First-principles data

## ZrTi3N4 in Pm-3m, neutral N vacancy (next to 6 Ti), 32-atom cell
PBEsol results
density of states within about 0.4 eV of the Fermi level: 0.399 states/eV per atom

## NbWSe4 in P-6m2, no. 187, neutral vacancy on the Nb sublattice (VNb), 24 atoms/cell
PBE+D3(BJ) results
density of states within about 0.4 eV of the Fermi level: 0.279 states/eV per atom

## TiAgZn3P4 in P-43m, no. 215, C incorporated on the P sublattice (CP), 1-in-16 replacement
PBE results
remark: doubtful: the average over energy may be far from the value at the Fermi level itself, and can even change the other way
density of states within about 0.4 eV of the Fermi level: 0.422 states/eV per atom

## Ga2NAs in R3m, no. 160, neutral interstitial Cu (Cu_{i}), 28 atoms/cell
r2SCAN results
density of states within about 0.4 eV of the Fermi level: 0.136 states/eV per atom

## TiTaAl4 in Amm2, no. 38, W incorporated on the Ta sublattice (WTa), 1-in-6 replacement
r2SCAN results
density of states within about 0.4 eV of the Fermi level: 0.419 states/eV per atom

## IrMoO5 in Amm2
r2SCAN results
density of states within about 0.4 eV of the Fermi level: 0.276 states/eV per atom

## Ti2CN in R-3m, P substituting for N, 14.3% P
LDA results
density of states within about 0.4 eV of the Fermi level: 0.334 states/eV per atom

## Si5C in Imm2, no. 44, B incorporated on the C sublattice (BC), x_B = 20%
GFN1-xTB (tight binding) results
density of states within about 0.4 eV of the Fermi level: 0.121 states/eV per atom

## ordered Hf0.2Zr0.6Ti0.2N in R3m, no. 160, Mo incorporated on the Hf sublattice (MoHf), 1-in-4 replacement
r2SCAN results
density of states within about 0.4 eV of the Fermi level: 0.332 states/eV per atom

## ordered Cs0.25K0.75 in P4/mmm, no. 123
PBEsol results
density of states within about 0.4 eV of the Fermi level: 0.887 states/eV per atom

## MnCuSb in F-43m, As substituting for Sb, 1 in 8
r2SCAN results
remark: not the ground state
density of states within about 0.4 eV of the Fermi level: 0.305 states/eV per atom
spin polarisation near the Fermi level: -3.61 %
net spin moment of the cell: 37.79 μB
largest spin moment on one atom: 4.284 μB

## TiMoN2 in P-6m2, no. 187
PBE results
density of states within about 0.4 eV of the Fermi level: 0.334 states/eV per atom

## MoVSTe3 in P3m1, no. 156, neutral Mo-on-vanadium antisite defect (Mo_{V}), 24 atoms/cell
LDA results
density of states within about 0.4 eV of the Fermi level: 0.427 states/eV per atom
net spin moment of the cell: 0.000 μB
largest spin moment on one atom: 0.000 μB

## TiNbMoSi6 in P2, no. 3
PBEsol results
density of states within about 0.4 eV of the Fermi level: 0.332 states/eV per atom

## HfZr5N6 in P-6m2, no. 187, C incorporated on the N sublattice (CN) (site 1 of 3), x_C = 16.7%
vdW-DF-cx results
density of states within about 0.4 eV of the Fermi level: 0.264 states/eV per atom

## HfNbN2 in P4/mmm
LAK results
remark: doubtful
density of states within about 0.4 eV of the Fermi level: 0.416 states/eV per atom

## Ti2WSi3Ge3 in C2, no. 5
r2SCAN results
density of states within about 0.4 eV of the Fermi level: 0.297 states/eV per atom
energy of mixing from Ti2WGe6 and Ti2WSi6 in the C222 structure: 27.41 meV/atom

## TiS2 (titanium disulfide) in P-3m1, no. 164
r2SCAN+rVV10 results
density of states within about 0.4 eV of the Fermi level: 0.158 states/eV per atom

## TaNb2CN2 in P3m1, no. 156, Bi incorporated on the Nb sublattice (BiNb) (next to 6 N), 1-in-8 replacement
LAK results
density of states within about 0.4 eV of the Fermi level: 0.380 states/eV per atom

## ε-titanium hydride, O incorporated on the H sublattice (OH), x_O = 25%
RPBE results
density of states within about 0.4 eV of the Fermi level: 0.414 states/eV per atom

## ordered W0.5Mo0.5Te2 in Pm, no. 6
SCAN results
density of states within about 0.4 eV of the Fermi level: 0.277 states/eV per atom

## TlIn in R-3m, no. 166
PBE results
remark: doubtful
density of states within about 0.4 eV of the Fermi level: 0.698 states/eV per atom

## β-manganese monoboride
PBEsol results
density of states within about 0.4 eV of the Fermi level: 0.588 states/eV per atom
spin polarisation near the Fermi level: 21.86 %
largest spin moment on one atom: 1.692 μB

## In2Ga4P3Sb3 in Pmm2, no. 25, neutral In-on-Ga antisite defect (InGa) (next to 4 P), 24 atoms/cell
PBE+D4 results
density of states within about 0.4 eV of the Fermi level: 0.041 states/eV per atom

## ZrWAlC in P-6m2, no. 187, neutral interstitial N (N_{i}), 32 atoms/cell
PBEsol results
density of states within about 0.4 eV of the Fermi level: 0.487 states/eV per atom

## WN (tungsten mononitride) in P63mc, no. 186, (10-10) surface, t_film = 10.1 Å
LDA results
density of states within about 0.4 eV of the Fermi level: 0.625 states/eV per atom

## C15 YIr2 in Fd-3m, no. 227
vdW-DF results
density of states within about 0.4 eV of the Fermi level: 0.744 states/eV per atom

## VTi3Si4 in Pmmm, no. 47, Zr incorporated on the Ti sublattice (Zr_{Ti}) (site 3 of 3), 1-in-12 replacement
PBEsol results
density of states within about 0.4 eV of the Fermi level: 0.643 states/eV per atom

## CoFe in P3m1
BLYP results
density of states within about 0.4 eV of the Fermi level: 1.339 states/eV per atom
spin polarisation near the Fermi level: -13.10 %
largest spin moment on one atom: 2.257 μB
expt.: Fe0.5Co0.5 (B2, Pm-3m): ordered moment = 3 μB (for Fe, ordered alloy, approximate value, polarised neutron diffraction)

## Ni6Cd2HgPb3 in P-6m2
r2SCAN results
density of states within about 0.4 eV of the Fermi level: 0.542 states/eV per atom

## Ag2Cd in P63/mmc, no. 194
r2SCAN results
density of states within about 0.4 eV of the Fermi level: 0.314 states/eV per atom

## B2 AlRu in Pm-3m
revPBE results
density of states within about 0.4 eV of the Fermi level: 0.756 states/eV per atom